Simulation summary

| formula | symmetry | case | theory | result |
|---|---|---|---|---|
| elemental silicon-II | - | - | DFT (LDA) | density of states within about 0.2 eV of the Fermi level 0.354 states/eV per atom; mean Fermi velocity 12.78 10⁵ m/s |
| SnSeTe | P$\bar{3}$m1, No. 164 | - | PBE+rVV10L | density of states within about 0.2 eV of the Fermi level 0.476 states/eV per atom |
| ordered NiGe$_{0.5}$Si$_{0.5}$ | Pmc2$_1$, No. 26 | uniaxial [001] strain of +3% | DFT-PBE | density of states within about 0.2 eV of the Fermi level 0.324 states/eV per atom; uniaxial stress, positive in tension 3.998 GPa |
| LaCo2GeSi | I4mm | -2.25% biaxial strain in the (110) plane | SCAN | density of states within about 0.2 eV of the Fermi level 0.710 states/eV per atom |
| Cu$_3$PTe$_4$ | I$\bar{4}$2m, No. 121 | (100) plane strained biaxially by -1% | DFT (r2SCAN) | density of states within about 0.2 eV of the Fermi level 0.143 states/eV per atom; energy relative to the unstrained cell 1.244 meV/atom; mean in-plane stress, positive in tension -0.760 GPa |
| Rh$_2$ZnGe$_3$ | Fmm2, No. 42 | at the lattice parameters of Rh$_2$CdGe$_3$ | DFT-PBE | density of states within about 0.2 eV of the Fermi level 0.476 states/eV per atom |
| AuSn$_2$Sb$_2$ | C222, No. 21 | -2.25% [100] uniaxial strain, lateral dimensions fixed | DFT (r2SCAN) | density of states within about 0.2 eV of the Fermi level 0.435 states/eV per atom |
| TiIn | P4/mmm, No. 123 | - | DFT-PBEsol | density of states within about 0.2 eV of the Fermi level 0.860 states/eV per atom; mean Fermi velocity 3.539 10⁵ m/s |